Calculations on palladium silicide (P-62m) (0.2 at.% Pd-rich) with RPBE + dilute-defect thermodynamics (remark: the same calculation in r2SCAN missed its lab check on diffusion in compounds; a lower path may exist; may not be converged with the cell's size; the crystal distorts easily, so it may depend on the cell) yield an effective activation energy at 300 °C of diffusion by the Pd antisite-vacancy pair, formation plus migration (in the basal plane) of 1.93 eV.